- TaNbPSbS₂ (space group Cm), 1 + 1 superlattice: GGA-PBE mean atomic volume 19.5 Å³ per atom